Relaxed structures from a DFT study of interstitial O at the perfect basal screw dislocation in AlN (P63mc)

They can include metastable forms and reference structures, such as a clean host or a free molecule. Learned potentials proposed many of the starting structures, and made any amorphous part.

The defect in the perfect supercell (Al288N288O, charge +1, net moment 1 μB), relaxed in r2SCAN:
577
Lattice="16.144 -14.9349 0 16.144 14.9349 0 0 0 12.4276" pbc="T T T"
N 14.354 -10.566 0.005
N 19.783 -10.494 0.016
Al 17.951 -9.98 0.025
N 17.939 -8.085 0.005
N 23.317 -8.069 0.003
Al 19.735 -7.478 0.006
N 8.973 -5.585 -0.001
N 14.352 -5.58 -0.001
N 19.73 -5.582 0.003
Al 12.558 -4.991 0
Al 17.938 -4.986 0.004
Al 23.319 -4.986 0
N 12.559 -3.093 0
N 17.937 -3.09 0.001
N 23.316 -3.09 -0.001
Al 8.974 -2.508 0
Al 14.352 -2.502 0.001
Al 19.73 -2.499 0
N 3.589 -0.628 0.001
N 8.971 -0.607 0.001
N 14.352 -0.603 0
N 19.73 -0.601 -0.001
Al 7.181 -0.02 0.003
Al 12.56 -0.015 0.001
Al 17.937 -0.011 0
N 7.183 1.885 0.005
N 12.559 1.884 0.001
N 17.937 1.888 -0.001
Al 8.983 2.473 0.002
Al 14.352 2.475 0
N 8.972 4.372 0.003
Al 7.184 4.968 0.005
Al 12.556 4.96 0
Al 8.97 7.453 0.001
Al 3.848 2.59 0.057
N 18.203 -12.707 0.452
Al 27.796 -2.509 1.548
N 0.896 -0.63 1.547
N 27.8 -0.608 1.545
Al 26.004 -0.017 1.548
Al 31.393 -0.023 1.54
N 26.007 1.883 1.549
Al 27.795 2.471 1.547
N 20.63 6.866 1.549
Al 17.04 7.451 1.549
N 17.04 9.359 1.545
Al 15.237 9.926 1.548
N 15.236 11.829 1.546
N 15.257 -13.045 1.552
N 11.661 -10.564 1.552
N 17.024 -10.491 1.606
Al 15.22 -9.936 1.562
Al 20.659 -9.928 1.591
N 9.869 -8.074 1.552
N 15.241 -8.053 1.557
N 20.635 -8.047 1.569
Al 11.661 -7.482 1.553
Al 17.041 -7.477 1.56
Al 22.432 -7.467 1.559
N 6.283 -5.586 1.551
N 11.664 -5.584 1.553
N 17.043 -5.582 1.556
N 22.423 -5.574 1.555
Al 9.87 -4.996 1.553
Al 15.248 -4.99 1.555
Al 20.629 -4.986 1.556
Al 26.006 -4.994 1.552
N 4.492 -3.103 1.556
N 9.869 -3.096 1.553
N 15.248 -3.092 1.554
N 20.626 -3.089 1.553
N 26.004 -3.095 1.55
Al 6.289 -2.512 1.555
Al 11.663 -2.504 1.554
Al 17.041 -2.499 1.555
Al 22.419 -2.501 1.553
N 6.283 -0.611 1.555
N 11.663 -0.605 1.554
N 17.041 -0.601 1.553
N 22.419 -0.602 1.551
Al 4.494 -0.025 1.56
Al 9.871 -0.018 1.555
Al 15.248 -0.013 1.554
Al 20.626 -0.012 1.552
N 4.56 1.881 1.609
N 9.871 1.882 1.557
N 15.248 1.887 1.553
N 20.627 1.888 1.551
Al 6.344 2.477 1.589
Al 11.666 2.472 1.555
Al 17.041 2.476 1.552
Al 22.419 2.475 1.551
N 6.293 4.377 1.566
N 11.661 4.372 1.554
N 17.041 4.376 1.55
N 22.422 4.375 1.551
Al 9.87 4.963 1.556
Al 15.248 4.962 1.552
Al 20.629 4.964 1.55
Al 26.008 4.962 1.551
N 9.863 6.862 1.555
N 15.247 6.863 1.551
Al 11.658 7.449 1.552
Al 22.426 7.448 1.551
N 11.655 9.35 1.551
Al 20.635 9.929 1.555
Al 17.023 12.389 1.572
Al 16.957 -12.342 1.793
Al 14.322 -12.462 3.114
N 14.346 -10.563 3.111
N 19.734 -10.555 3.116
Al 12.548 -9.97 3.108
Al 17.952 -9.927 3.149
N 12.558 -8.072 3.108
N 23.32 -8.069 3.113
N 17.945 -8.046 3.123
Al 8.971 -7.484 3.105
Al 14.346 -7.47 3.114
Al 19.738 -7.458 3.122
N 8.974 -5.585 3.106
N 14.352 -5.577 3.111
N 19.733 -5.569 3.113
N 25.11 -5.583 3.106
Al 7.181 -4.998 3.106
Al 12.557 -4.99 3.108
Al 17.937 -4.986 3.111
Al 23.318 -4.988 3.109
N 7.181 -3.097 3.107
N 12.558 -3.093 3.107
N 17.936 -3.089 3.108
N 23.315 -3.091 3.107
N 28.695 -3.096 3.101
Al 3.591 -2.512 3.107
Al 8.976 -2.509 3.108
Al 14.352 -2.502 3.108
Al 19.73 -2.5 3.107
Al 25.108 -2.504 3.104
N 3.588 -0.605 3.105
N 8.976 -0.61 3.109
N 14.352 -0.603 3.107
N 19.73 -0.601 3.106
N 25.109 -0.605 3.101
N 30.494 -0.605 3.091
Al 1.797 -0.026 3.104
Al 7.186 -0.024 3.113
Al 12.56 -0.016 3.108
Al 17.937 -0.012 3.107
Al 23.315 -0.014 3.104
Al 28.693 -0.024 3.099
N 7.205 1.877 3.132
N 12.559 1.884 3.108
N 17.937 1.888 3.105
N 23.316 1.886 3.103
N 28.691 1.878 3.101
Al 3.609 2.48 3.138
Al 8.993 2.473 3.119
Al 14.353 2.474 3.107
Al 19.73 2.476 3.104
Al 25.108 2.473 3.102
N 8.976 4.372 3.112
N 14.351 4.373 3.105
N 19.732 4.377 3.104
N 25.113 4.373 3.104
Al 7.19 4.97 3.12
Al 12.558 4.96 3.107
Al 17.938 4.963 3.104
Al 23.319 4.962 3.104
N 12.554 6.86 3.105
N 17.938 6.865 3.101
N 23.322 6.862 3.104
Al 14.347 7.446 3.105
Al 19.733 7.447 3.105
Al 8.971 7.454 3.109
N 14.345 9.347 3.102
N 19.734 9.348 3.105
Al 12.551 9.937 3.103
Al 17.94 9.927 3.106
N 17.942 11.829 3.105
Al 14.341 12.424 3.1
N 17.95 -13.055 3.182
N 0.893 -0.615 4.646
N 27.797 -0.609 4.65
Al 31.387 -0.025 4.65
N 15.243 11.835 4.65
N 15.245 -13.052 4.654
Al 17.036 -12.458 4.708
N 11.657 -10.565 4.659
N 17.04 -10.559 4.677
Al 15.243 -9.966 4.665
Al 20.637 -9.968 4.676
N 9.868 -8.074 4.659
N 15.249 -8.07 4.662
N 20.63 -8.071 4.669
Al 11.659 -7.482 4.661
Al 17.038 -7.466 4.674
Al 22.424 -7.478 4.666
N 6.281 -5.585 4.658
N 11.663 -5.584 4.661
N 17.04 -5.574 4.667
N 22.419 -5.581 4.662
Al 9.869 -4.996 4.66
Al 15.246 -4.985 4.665
Al 20.629 -4.983 4.666
Al 26.005 -4.995 4.659
N 4.488 -3.097 4.656
N 9.87 -3.096 4.661
N 15.248 -3.089 4.662
N 20.626 -3.088 4.662
N 26.004 -3.096 4.657
Al 6.284 -2.511 4.66
Al 11.664 -2.505 4.662
Al 17.041 -2.499 4.662
Al 22.419 -2.5 4.66
Al 27.795 -2.51 4.654
N 6.282 -0.61 4.662
N 11.664 -0.606 4.662
N 17.042 -0.601 4.661
N 22.419 -0.602 4.657
Al 4.492 -0.022 4.664
Al 9.873 -0.019 4.664
Al 15.248 -0.014 4.661
Al 20.626 -0.012 4.659
Al 26.002 -0.018 4.654
N 4.498 1.881 4.679
N 9.877 1.88 4.67
N 15.248 1.886 4.66
N 20.626 1.887 4.657
N 26.003 1.882 4.656
Al 6.294 2.471 4.674
Al 11.668 2.472 4.664
Al 17.041 2.475 4.659
Al 22.419 2.474 4.657
Al 27.791 2.471 4.655
N 6.282 4.372 4.667
N 11.662 4.372 4.661
N 17.041 4.375 4.657
N 22.423 4.374 4.657
Al 9.872 4.963 4.665
Al 15.247 4.96 4.659
Al 20.629 4.961 4.657
Al 26.006 4.962 4.658
N 9.864 6.861 4.662
N 15.246 6.86 4.657
N 20.631 6.862 4.657
Al 11.658 7.449 4.659
Al 17.039 7.445 4.656
Al 22.425 7.449 4.658
N 11.655 9.349 4.656
N 17.038 9.346 4.653
Al 15.243 9.932 4.654
Al 20.632 9.935 4.658
Al 17.037 12.418 4.654
N 17.947 -13.066 6.215
Al 14.333 -12.465 6.204
N 14.348 -10.566 6.214
N 19.73 -10.566 6.224
Al 12.551 -9.972 6.212
Al 17.941 -9.963 6.229
N 12.558 -8.074 6.214
N 17.938 -8.07 6.223
N 23.317 -8.074 6.219
Al 8.971 -7.484 6.213
Al 14.349 -7.479 6.217
Al 19.733 -7.476 6.221
N 8.973 -5.585 6.213
N 14.353 -5.583 6.217
N 19.731 -5.58 6.217
N 25.108 -5.585 6.212
Al 7.18 -4.998 6.212
Al 12.558 -4.993 6.215
Al 17.938 -4.986 6.22
Al 23.316 -4.991 6.215
N 7.179 -3.097 6.213
N 12.559 -3.095 6.215
N 17.937 -3.09 6.217
N 23.313 -3.093 6.213
N 28.694 -3.1 6.206
Al 3.59 -2.515 6.209
Al 8.974 -2.509 6.214
Al 14.352 -2.501 6.216
Al 19.73 -2.498 6.215
Al 25.105 -2.506 6.21
N 3.588 -0.612 6.213
N 8.972 -0.608 6.216
N 14.353 -0.603 6.215
N 19.73 -0.6 6.213
N 25.105 -0.607 6.207
N 30.484 -0.613 6.196
Al 1.794 -0.033 6.199
Al 7.181 -0.021 6.217
Al 12.56 -0.016 6.216
Al 17.937 -0.011 6.214
Al 23.313 -0.014 6.21
Al 28.689 -0.023 6.203
N 7.182 1.88 6.224
N 12.561 1.883 6.217
N 17.937 1.888 6.213
N 23.313 1.885 6.21
N 28.69 1.879 6.205
Al 3.596 2.468 6.226
Al 8.977 2.47 6.219
Al 14.354 2.473 6.214
Al 19.731 2.474 6.212
Al 25.103 2.473 6.207
N 8.97 4.37 6.217
N 14.351 4.372 6.212
N 19.733 4.374 6.211
N 25.112 4.373 6.211
Al 7.18 4.963 6.221
Al 12.558 4.96 6.214
Al 17.939 4.96 6.21
Al 23.318 4.962 6.211
N 12.554 6.86 6.212
N 17.939 6.859 6.208
N 23.322 6.862 6.211
Al 14.347 7.446 6.209
Al 19.733 7.446 6.21
Al 8.968 7.452 6.215
N 14.345 9.346 6.205
N 19.733 9.348 6.209
Al 12.551 9.934 6.209
Al 17.938 9.928 6.205
N 17.94 11.83 6.199
Al 14.341 12.419 6.202
Al 17.029 -12.468 7.723
N 0.884 -0.627 7.736
Al 31.378 -0.034 7.748
Al 17.034 12.407 7.745
N 15.236 -13.06 7.752
N 11.658 -10.564 7.764
N 17.038 -10.569 7.778
Al 15.242 -9.971 7.766
Al 20.632 -9.972 7.773
N 9.868 -8.074 7.766
N 15.248 -8.075 7.77
N 20.626 -8.075 7.774
Al 11.661 -7.483 7.767
Al 17.039 -7.479 7.776
Al 22.422 -7.48 7.771
N 6.282 -5.585 7.765
N 11.663 -5.585 7.769
N 17.042 -5.584 7.773
N 22.418 -5.583 7.769
Al 9.869 -4.996 7.767
Al 15.248 -4.991 7.77
Al 20.627 -4.987 7.77
Al 26.004 -4.996 7.764
N 4.488 -3.099 7.762
N 9.87 -3.096 7.768
N 15.248 -3.093 7.769
N 20.625 -3.09 7.768
N 26 -3.097 7.762
Al 6.283 -2.511 7.765
Al 11.663 -2.506 7.768
Al 17.041 -2.499 7.769
Al 22.419 -2.501 7.766
Al 27.791 -2.512 7.757
N 6.278 -0.61 7.769
N 11.662 -0.606 7.769
N 17.041 -0.601 7.768
N 22.419 -0.603 7.765
N 27.789 -0.612 7.753
Al 4.487 -0.024 7.767
Al 9.87 -0.019 7.769
Al 15.249 -0.013 7.768
Al 20.626 -0.012 7.767
Al 25.998 -0.019 7.759
N 4.488 1.878 7.781
N 9.871 1.88 7.77
N 15.249 1.886 7.768
N 20.627 1.887 7.766
N 25.996 1.881 7.759
Al 6.284 2.47 7.771
Al 11.665 2.471 7.768
Al 17.042 2.475 7.766
Al 22.419 2.474 7.765
Al 27.781 2.471 7.753
N 6.279 4.37 7.773
N 11.66 4.371 7.767
N 17.042 4.375 7.765
N 22.423 4.374 7.765
Al 9.869 4.961 7.769
Al 15.247 4.958 7.765
Al 20.63 4.96 7.764
Al 26.006 4.962 7.764
N 9.863 6.86 7.768
N 15.245 6.857 7.762
N 20.631 6.86 7.763
Al 11.657 7.447 7.765
Al 17.038 7.44 7.759
Al 22.425 7.449 7.765
N 11.652 9.346 7.761
N 17.036 9.339 7.754
Al 15.241 9.926 7.758
Al 20.633 9.933 7.761
N 15.24 11.827 7.755
N 17.931 -13.077 9.25
Al 14.294 -12.468 9.28
N 14.35 -10.57 9.321
N 19.733 -10.566 9.333
Al 12.55 -9.972 9.318
Al 17.946 -9.973 9.326
N 12.56 -8.075 9.321
N 17.936 -8.082 9.333
N 23.318 -8.073 9.324
Al 8.971 -7.485 9.319
Al 14.352 -7.483 9.323
Al 19.731 -7.473 9.322
N 8.973 -5.585 9.32
N 14.354 -5.586 9.324
N 19.728 -5.579 9.322
N 25.109 -5.584 9.319
Al 7.18 -4.998 9.318
Al 12.559 -4.994 9.322
Al 17.937 -4.986 9.325
Al 23.317 -4.989 9.32
N 7.179 -3.096 9.319
N 12.56 -3.095 9.322
N 17.936 -3.09 9.323
N 23.314 -3.092 9.319
N 28.684 -3.104 9.311
Al 3.589 -2.522 9.312
Al 8.974 -2.508 9.32
Al 14.352 -2.502 9.322
Al 19.73 -2.499 9.322
Al 25.107 -2.505 9.317
N 3.581 -0.612 9.323
N 8.971 -0.608 9.323
N 14.352 -0.603 9.321
N 19.73 -0.601 9.32
N 25.108 -0.606 9.316
N 30.468 -0.625 9.292
Al 1.782 -0.057 9.282
Al 7.179 -0.024 9.321
Al 12.559 -0.016 9.322
Al 17.938 -0.011 9.321
Al 23.314 -0.015 9.318
Al 28.678 -0.027 9.305
N 7.182 1.878 9.321
N 12.559 1.884 9.322
N 17.938 1.888 9.32
N 23.315 1.885 9.319
N 28.668 1.874 9.303
Al 3.584 2.47 9.323
Al 8.979 2.47 9.321
Al 14.352 2.474 9.321
Al 19.731 2.476 9.319
Al 25.107 2.472 9.317
N 8.971 4.37 9.322
N 14.35 4.374 9.32
N 19.732 4.377 9.319
N 25.114 4.372 9.318
Al 7.183 4.965 9.321
Al 12.556 4.959 9.32
Al 17.938 4.962 9.319
Al 23.319 4.961 9.318
N 12.552 6.858 9.319
N 17.938 6.865 9.317
N 23.322 6.861 9.318
Al 14.345 7.441 9.314
Al 19.735 7.442 9.316
Al 8.969 7.452 9.321
N 14.34 9.338 9.308
N 19.737 9.341 9.314
Al 12.546 9.931 9.314
Al 17.943 9.911 9.3
N 17.945 11.805 9.286
Al 14.33 12.409 9.301
Al 16.902 -12.467 10.646
N 15.177 -13.077 10.825
N 0.84 -0.723 10.778
Al 31.359 -0.057 10.84
Al 17.005 12.336 10.811
N 11.661 -10.567 10.872
N 17.05 -10.62 10.897
Al 15.238 -9.973 10.88
Al 20.651 -9.938 10.862
N 9.869 -8.075 10.873
N 15.255 -8.082 10.877
N 20.633 -8.054 10.873
Al 11.66 -7.483 10.874
Al 17.043 -7.475 10.883
Al 22.429 -7.47 10.876
N 6.283 -5.587 10.872
N 11.663 -5.585 10.875
N 17.042 -5.583 10.879
N 22.422 -5.577 10.875
Al 9.869 -4.995 10.873
Al 15.249 -4.987 10.875
Al 20.627 -4.989 10.877
Al 26.005 -4.995 10.872
N 4.491 -3.105 10.864
N 9.869 -3.096 10.874
N 15.249 -3.091 10.875
N 20.625 -3.092 10.875
N 26.003 -3.096 10.871
Al 6.285 -2.509 10.87
Al 11.663 -2.505 10.874
Al 17.041 -2.498 10.876
Al 22.419 -2.501 10.873
Al 27.795 -2.512 10.867
N 6.273 -0.604 10.877
N 11.662 -0.606 10.875
N 17.041 -0.601 10.874
N 22.419 -0.603 10.872
N 27.798 -0.61 10.867
Al 4.48 -0.022 10.876
Al 9.87 -0.019 10.875
Al 15.248 -0.012 10.875
Al 20.626 -0.011 10.873
Al 26.002 -0.018 10.87
N 4.487 1.889 10.891
N 9.869 1.882 10.876
N 15.248 1.887 10.874
N 20.627 1.888 10.873
N 26.004 1.882 10.871
Al 6.308 2.473 10.866
Al 11.664 2.472 10.875
Al 17.041 2.476 10.873
Al 22.42 2.475 10.872
Al 27.793 2.468 10.869
N 6.285 4.371 10.878
N 11.66 4.371 10.874
N 17.041 4.377 10.872
N 22.423 4.375 10.872
Al 9.869 4.962 10.875
Al 15.248 4.962 10.872
Al 20.629 4.963 10.873
Al 26.008 4.961 10.872
N 9.863 6.861 10.875
N 15.246 6.864 10.87
N 20.63 6.864 10.873
Al 11.657 7.447 10.873
Al 17.04 7.45 10.87
Al 22.426 7.448 10.872
N 11.654 9.347 10.87
N 17.038 9.359 10.867
Al 15.227 9.912 10.865
Al 20.635 9.928 10.865
N 15.213 11.805 10.859
O 1.51 1.396 11.935
Al 14.343 -12.464 12.416
Al 12.551 -9.973 12.425
N 12.56 -8.075 12.426
Al 8.972 -7.485 12.426
Al 14.348 -7.474 12.426
N 25.11 -5.583 12.426
Al 7.18 -4.998 12.425
N 7.178 -3.096 12.425
N 28.692 -3.099 12.422
Al 3.619 -2.545 12.424
Al 25.108 -2.504 12.425
N 25.109 -0.605 12.424
N 30.495 -0.612 12.417
Al 1.753 -0.381 12.351
Al 23.315 -0.014 12.425
Al 28.693 -0.023 12.42
N 23.316 1.885 12.425
N 28.701 1.88 12.424
Al 19.73 2.476 12.426
Al 25.108 2.472 12.424
N 14.351 4.375 12.426
N 19.731 4.377 12.425
N 25.114 4.372 12.425
Al 17.938 4.964 12.425
Al 23.32 4.962 12.425
N 12.552 6.859 12.426
N 17.938 6.867 12.423
N 23.323 6.862 12.425
Al 14.345 7.442 12.426
Al 19.732 7.452 12.424
N 14.341 9.341 12.425
N 19.73 9.36 12.424
Al 12.548 9.934 12.424
Al 17.937 9.94 12.421
N 17.932 11.873 12.411
Al 14.34 12.414 12.418
